Crystal  Symmetry  Functional  Result
LiScGa2Cl6  P21/c, No. 14  r²SCAN  me* (DOS) 2.7 m0; effective conduction band density of states (300 K) 1.1e+20 cm^-3; energy separation between the two lowest conduction bands 0.05 eV; effective mass of holes 1.9 m0; hole density-of-states effective mass 3.1 m0; effective valence band density of states (300 K) 1.4e+20 cm^-3
Rb2Zn3SiP4  C222, No. 21  r²SCAN  me* (DOS) 0.84 m0; effective conduction band density of states (300 K) 1.9e+19 cm^-3; energy separation between the two lowest conduction bands 0.88 eV; effective mass of holes 0.77 m0; hole density-of-states effective mass 2.0 m0; effective valence band density of states (300 K) 7e+19 cm^-3
Cs3AlO3  P21/c, No. 14  r²SCAN  me* (DOS) 0.49 m0; effective conduction band density of states (300 K) 8.7e+18 cm^-3; energy separation between the two lowest conduction bands 0.60 eV; effective mass of holes 13 m0; hole density-of-states effective mass 16 m0; effective valence band density of states (300 K) 1.6e+21 cm^-3
PbPu2O6  C2/m, No. 12  r²SCAN  me* (DOS) 20 m0; effective conduction band density of states (300 K) 2.2e+21 cm^-3; energy separation to the next conduction band of the same spin 0.08 eV; effective mass of holes 13 m0; hole density-of-states effective mass 8.9 m0; effective valence band density of states (300 K) 6.7e+20 cm^-3
Li2PdI6  P-31m, No. 162  r²SCAN+rVV10  me* (DOS) 8.5 m0; effective conduction band density of states (300 K) 6.3e+20 cm^-3; energy separation between the two lowest conduction bands 0.00 eV; effective mass of holes 1.7 m0; hole density-of-states effective mass 3.3 m0; effective valence band density of states (300 K) 1.5e+20 cm^-3
Lu2GeI2  R-3m, No. 166  r²SCAN+rVV10  me* (DOS) 1.8 m0; effective conduction band density of states (300 K) 6.2e+19 cm^-3; energy separation between the two lowest conduction bands 2.44 eV; effective mass of holes 0.76 m0; hole density-of-states effective mass 1.7 m0; effective valence band density of states (300 K) 5.7e+19 cm^-3
LiBaHf2F11  I4/m  r²SCAN  me* (DOS) 6.2 m0; effective conduction band density of states (300 K) 3.9e+20 cm^-3; energy separation between the two lowest conduction bands 0.01 eV; effective mass of holes 9.4 m0; hole density-of-states effective mass 11 m0; effective valence band density of states (300 K) 9.2e+20 cm^-3
Th2PON  P3m1  r²SCAN  me* (DOS) 1.1 m0; effective conduction band density of states (300 K) 2.8e+19 cm^-3; energy separation between the two lowest conduction bands 1.33 eV; effective mass of holes 1.3 m0; hole density-of-states effective mass 2.9 m0; effective valence band density of states (300 K) 1.2e+20 cm^-3
Cs2CuCrS4  C2/c, No. 15  r²SCAN+rVV10  me* (DOS) 9.4 m0; effective conduction band density of states (300 K) 7.2e+20 cm^-3; energy separation to the next conduction band of the same spin 0.00 eV; effective mass of holes 4.0 m0; hole density-of-states effective mass 4.2 m0; effective valence band density of states (300 K) 2.1e+20 cm^-3
Cs2Zn3Se4  Ibam, No. 72  r²SCAN+rVV10  me* (DOS) 0.22 m0; effective conduction band density of states (300 K) 2.6e+18 cm^-3; energy separation between the two lowest conduction bands 0.49 eV; effective mass of holes 1.8 m0; hole density-of-states effective mass 2.7 m0; effective valence band density of states (300 K) 1.1e+20 cm^-3
Ba2AmB6O12  R-3, No. 148  r²SCAN  me* (DOS) 0.34 m0; effective conduction band density of states (300 K) 5e+18 cm^-3; energy separation to the next conduction band of the same spin 1.51 eV; absolute energy difference between the majority- and minority-spin conduction band edges 0.18 eV; effective mass of holes 44 m0; hole density-of-states effective mass 20 m0
C14H12CuN4O4  C2/c, No. 15  r²SCAN+rVV10  me* (DOS) 13 m0; effective conduction band density of states (300 K) 1.2e+21 cm^-3; energy separation to the next conduction band of the same spin 0.00 eV; absolute energy difference between the majority- and minority-spin conduction band edges 0.71 eV; effective mass of holes 27 m0; hole density-of-states effective mass 12 m0
Dy3GaS6  Cmc21, No. 36  r²SCAN  me* (DOS) 1.7 m0; effective conduction band density of states (300 K) 5.7e+19 cm^-3; energy separation between the two lowest conduction bands 0.00 eV; effective mass of holes 0.80 m0; hole density-of-states effective mass 1.5 m0; effective valence band density of states (300 K) 4.6e+19 cm^-3
PtS2  Fd-3m, No. 227  r²SCAN  me* (DOS) 1.4 m0; effective conduction band density of states (300 K) 4.2e+19 cm^-3; energy separation between the two lowest conduction bands 0.00 eV; effective mass of holes 2.2 m0; hole density-of-states effective mass 14 m0; effective valence band density of states (300 K) 1.3e+21 cm^-3
CsTlNiBr4  P21/m, No. 11  r²SCAN+U+rVV10  me* (DOS) 15 m0; effective conduction band density of states (300 K) 1.5e+21 cm^-3; energy separation to the next conduction band of the same spin 0.01 eV; effective mass of holes 1.4 m0; hole density-of-states effective mass 1.6 m0; effective valence band density of states (300 K) 5e+19 cm^-3
K2NaTiF6  Immm, No. 71  r²SCAN+U  me* (DOS) 15 m0; effective conduction band density of states (300 K) 1.5e+21 cm^-3; energy separation to the next conduction band of the same spin 0.00 eV; absolute energy difference between the majority- and minority-spin conduction band edges 0.62 eV; effective mass of holes 29 m0; hole density-of-states effective mass 10 m0